DFT results

Cs2LiRhCl6 (cesium lithium rhodium chloride) (P-3m1) / HSE06 hybrid DFT / calculated width of the largest electronic gap close to EF: 3.573 eV / calculated occupied-unoccupied gap: 3.573 eV
Y8P3Se4S (R-3m), neutral Se interstitial, 32-atom cell / optB88-vdW / density of states N(E) averaged over approximately EF ± 0.4 eV: 0.329 states/eV per atom
RhPoAt (C2/m), two-dimensional structure, 3-layer / HSE06+D3(BJ) / calculated E_gap: 0.63 eV
YCuSi (yttrium copper silicide) (P4/nmm) / DFT-LDA / density of states N(E) averaged over approximately EF ± 0.4 eV: 0.393 states/eV per atom
VMoO5 (Cm) / DFT (PBEsol) / compression modulus: 99 GPa
intermetallic FeIr4Zn (P4/mmm) / MACE-MPA-0 (machine-learned potential) (remark: not the ground state; without LO-TO splitting) / top zone-centre optical mode: 209 1/cm
intermetallic RuRhPt2Al4 (P4mm), neutral Al vacancy defect (Vac(Al)) (next to 6 Al, 4 Pt and 4 Ru), relative to the pure elements, supercell of 32 atoms / DFT-LDA (remark: doubtful: it includes the strain energy of another functional's geometry) / energy of formation: 3.54 eV
intermetallic TiNb2V (F-43m), (110) facet, 4.5 Å slab / PBEsol+SOC (remark: doubtful) / vacuum work function: 4.43 eV
intermetallic TaPdCu4 (F-43m) / r²SCAN+D3(BJ) (remark: doubtful: the average over energy may be far from the value at the Fermi level itself, and can even change the other way) / density of states N(E) averaged over approximately EF ± 0.4 eV: 0.444 states/eV per atom
Ba2CuWO6 (barium copper tungsten oxide) (I4/mmm), neutral Ba vacancy defect (Vac(Ba)), relative to the pure elements, supercell of 30 atoms / DFT (PBEsol) (remark: doubtful) / energy of formation: 8.11 eV
NbPtAg3Pd (Pm) / HSE06 hybrid DFT / density of states N(E) averaged over approximately EF ± 0.4 eV: 0.492 states/eV per atom / energy relative to the composition-weighted average of NbPtPd4 and NbPtAg4 in their Cmmm forms: -23.36 meV atom⁻¹
B20 PtAl (P213), Au substituting for Pt, 1 in 32 / r2SCAN meta-GGA / density of states N(E) averaged over approximately EF ± 0.4 eV: 0.151 states/eV per atom
Ti3V2C5 (titanium vanadium carbide) (C2/m) / r²SCAN+SOC / density of states N(E) averaged over approximately EF ± 0.4 eV: 0.332 states/eV per atom
YCu3P2 (yttrium copper phosphide) (P-3m1) / rMGGAC / density of states N(E) averaged over approximately EF ± 0.4 eV: 0.076 states/eV per atom
Ti2NbSn (Ama2) / r2SCAN meta-GGA / density of states N(E) averaged over approximately EF ± 0.4 eV: 1.289 states/eV per atom
Ir2CoGe4 (iridium cobalt germanide) (C2/m) / r2SCAN meta-GGA / formation enthalpy: -0.20 eV per atom
GaAl3N2P2 (P3m1), (11-20) facet, 5.2 Å slab / HISS (remark: doubtful: it includes the strain energy of another functional's geometry) / surface formation energy: 0.83 J m⁻²
intermetallic MoCoNi (P3m1), (11-20) facet, 6.5 Å slab / TM / calculated E_gap: 0.00 eV
Rb2Se5 (rubidium selenide) (C2/m), (010) facet, 17.0 Å slab / r2SCAN meta-GGA / surface formation energy: 0.26 J m⁻²
SrLaCoH6 (F-43m) / r²SCAN-L / density of states N(E) averaged over approximately EF ± 0.4 eV: 0.151 states/eV per atom / spin polarisation in the vicinity of the Fermi level: -8.41 %
Rh3Sn4 (R-3m), (10-11) surface, 10.5 Å film / r²SCAN+rVV10 / surface formation energy: 1.25 J m⁻²
Sn3GeSi2 (Cm), (010) facet, 6.4 Å thick hydrogen-passivated film / HSE06 hybrid DFT / calculated E_gap: 1.87 eV
intermetallic Mo3Cr4 (I4/mmm), (110) facet, 10.5 Å slab / DFT-LDA / density of states N(E) averaged over approximately EF ± 0.2 eV: 0.909 states/eV per atom
TiTe2 (titanium(IV) telluride) (R-3m) / r²SCAN+D3(BJ) / length of lattice vector a: 3.752 Å / lattice parameter c: 20.64 Å
In2Ga3N3As2 (Cm) / HISS / density of states N(E) averaged over approximately EF ± 0.2 eV: 0.033 states/eV per atom
intermetallic NbCuAl (I4mm), (100) facet, 5.7 Å slab / DFT (PBEsol) / surface formation energy: 2.32 J m⁻²
InGa2P2Sb (Imm2) / SevenNet-0 (machine-learned potential) / Debye temperature (elastic): 232.0 K
intermetallic CaIn2Ga2 (I4/mmm), (100) facet, 6.8 Å slab / DFT (PBEsol) / density of states N(E) averaged over approximately EF ± 0.2 eV: 0.575 states/eV per atom
TaNbW2S8 (tantalum niobium tungsten sulfide) (P3m1), neutral W vacancy defect (Vac(W)) (site 2 of 2), relative to the pure elements, supercell of 36 atoms / r²SCAN+rVV10 / energy of formation: 5.70 eV
Ca2AgSi3 (calcium silver silicide) (Fmmm) / r²SCAN+SOC / density of states N(E) averaged over approximately EF ± 0.4 eV: 0.191 states/eV per atom
BaNi3P2 (C2/m) / SevenNet-0 (machine-learned potential) / atomic volume: 17.1 Å3/atom
HfZr7N8O4 (Imm2) / MACE-MPA-0+D3(BJ) (machine-learned potential) / compression modulus: 138 GPa